{"compound": "monoclinic ZrO2", "space_group": "P21/c", "system": "Sn-for-Zr substitution (Sn_Zr), 1-in-8 replacement", "method": "r2SCAN meta-GGA", "substitution energy [eV]": 6.16}
{"compound": "Fe11Si5", "space_group": "Pm-3m", "system": "Ni-for-Fe substitution (Ni_Fe) (next to 3 Fe and 5 Si), 1-in-22 replacement", "method": "DFT-LDA", "remark": "doubtful: it includes the strain energy of another functional's geometry", "substitution energy [eV]": 0.28}
{"compound": "YScO3", "space_group": "Pnma", "system": "Co substituting for Sc, 1 in 8", "method": "r2SCAN+rVV10", "remark": "doubtful: it includes the strain energy of another functional's geometry", "substitution energy [eV]": 6.67}
{"compound": "BeTe", "space_group": "P42/mnm", "system": "I-for-Te substitution (I_Te), 1-in-16 replacement", "method": "SCAN", "remark": "doubtful: it includes the strain energy of another functional's geometry", "substitution energy [eV]": 2.05}